First-principles data

When the 3d5/2 core orbital of palladium in O6 Pd1 Sr4 in R-3c is calculated with HSE06, the binding energy EB (E_VBM = 0) is 335.68 eV. We ran HSE06 on the 3d5/2 core orbital of silver in Ag1 Se2 Tm1 in P2₁2₁2₁ and found that its binding energy EB (E_VBM = 0) is 365.54 eV. When the 1s core orbital of oxygen in Ba4 Mn1 O8 Ru1 in Cmmm is calculated with r²SCAN+U, the binding energy EB (E_VBM = 0) is 528.52 eV. When the 1s core orbital of fluorine in Ag3 Br2 F6 Sb1 in C2/m is calculated with HSE06, the binding energy EB (E_VBM = 0) is 682.89 eV. We ran r2SCAN on the Bi 4f core level of BiTaO4 in Pnna (reference: bismuth, in space group 166) and found that its binding energy EB (E_VBM = 0) is 157.17 eV, its core-level binding energy shift is 0.17 eV, its initial-state shift is -1.15 eV and its screening contribution to the core-level shift is 1.31 eV. We ran HSE06 on the C 1s core level of calcite CaCO3 in R-3c and found that its binding energy EB (E_VBM = 0) is 286.59 eV. When the B 1s core level of Ga7BN8 in Cm is calculated with HSE06, the binding energy EB (E_VBM = 0) is 189.04 eV. We ran HSE06 on the 1s core orbital of oxygen in bismuth tungstate in Aea2 and found that its binding energy EB (E_VBM = 0) is 526.91 eV. We ran r2SCAN on the 1s core orbital of nitrogen in aluminum nitride (reference: TiN, in space group 225) and found that its binding energy EB (E_VBM = 0) is 394.84 eV, its core-level binding energy shift is -2.33 eV, its initial-state shift is -3.96 eV and its screening contribution to the core-level shift is 1.63 eV. When the 3d core orbital of selenium in S1 Se3 Zn4 in R3m (reference: 2H-NbSe2, in space group 194) is calculated with r2SCAN, the binding energy EB (E_VBM = 0) is 53.49 eV, the core-level binding energy shift is 0.39 eV, the initial-state shift is -0.45 eV and the screening contribution to the core-level shift is 0.84 eV. We ran r2SCAN on the 3d core orbital of germanium in Ge1 Li2 S4 Sr1 in I-42m (reference: germanium, in space group 227) and found that its binding energy EB (E_VBM = 0) is 29.55 eV, its core-level binding energy shift is 0.19 eV, its initial-state shift is -0.46 eV and its screening contribution to the core-level shift is 0.66 eV. We ran r2SCAN on the 2p core orbital of phosphorus in Ge1 Mg2 P4 Sn1 in I-4 (reference: CoP, in space group 62) and found that its binding energy EB (E_VBM = 0) is 127.42 eV, its core-level binding energy shift is -2.08 eV, its initial-state shift is -2.58 eV and its screening contribution to the core-level shift is 0.50 eV. We ran HSE06 on the Ni 2p3/2 core level of Ni4Nb2O9 in Pbcn and found that its binding energy EB (E_VBM = 0) is 851.36 eV. We ran HSE06 on the 2p3/2 core orbital of magnesium in magnesium oxide and found that its binding energy EB (E_VBM = 0) is 46.82 eV. When the 1s core orbital of oxygen in α-Ga₄GeO₈ in C2/m is calculated with HSE06, the binding energy EB (E_VBM = 0) is 527.20 eV. When the 4f core orbital of mercury in Cd1 Hg1 O2 in C2/m (reference: mercury, in space group 166) is calculated with r2SCAN, the binding energy EB (E_VBM = 0) is 100.09 eV, the core-level binding energy shift is 0.19 eV, the initial-state shift is -0.71 eV and the screening contribution to the core-level shift is 0.90 eV. When the 2p core orbital of sulfur in chalcopyrite copper gallium sulfide (reference: 2H-TaS2, in space group 194) is calculated with r2SCAN, the binding energy EB (E_VBM = 0) is 162.39 eV, the core-level binding energy shift is 1.58 eV, the initial-state shift is 1.01 eV and the screening contribution to the core-level shift is 0.58 eV. We ran r2SCAN on the O 1s core level of CuO in P42/mmc (reference: IrO2, in space group 136) and found that its binding energy EB (E_VBM = 0) is 529.46 eV, its core-level binding energy shift is -0.54 eV, its initial-state shift is -1.03 eV and its screening contribution to the core-level shift is 0.49 eV. When the 4f core orbital of tungsten in O12 Sc6 W1 in R-3 (reference: tungsten, in space group 229) is calculated with r2SCAN, the binding energy EB (E_VBM = 0) is 33.09 eV, the core-level binding energy shift is 1.69 eV, the initial-state shift is 0.32 eV and the screening contribution to the core-level shift is 1.38 eV. When the W 4f core level of WO3 in Pbcn (reference: tungsten, in space group 229) is calculated with r2SCAN, the binding energy EB (E_VBM = 0) is 33.06 eV, the core-level binding energy shift is 1.66 eV, the initial-state shift is 0.20 eV and the screening contribution to the core-level shift is 1.46 eV. When the 1s core orbital of oxygen in silica in Ibam (reference: IrO2, in space group 136) is calculated with r2SCAN, the binding energy EB (E_VBM = 0) is 529.61 eV, the core-level binding energy shift is -0.39 eV, the initial-state shift is -3.84 eV and the screening contribution to the core-level shift is 3.44 eV. We ran HSE06 on the O 1s core level of BaCu3O4 in Cmmm and found that its binding energy EB (E_VBM = 0) is 527.55 eV. When the 2p3/2 core orbital of zinc in indium gallium zinc oxide in Cmcm is calculated with HSE06, the binding energy EB (E_VBM = 0) is 1016.59 eV. When the 4f core orbital of tantalum in lanthanum tantalate in Cmc2₁ (reference: tantalum, in space group 229) is calculated with r2SCAN, the binding energy EB (E_VBM = 0) is 23.31 eV, the core-level binding energy shift is 1.71 eV, the initial-state shift is -0.15 eV and the screening contribution to the core-level shift is 1.86 eV.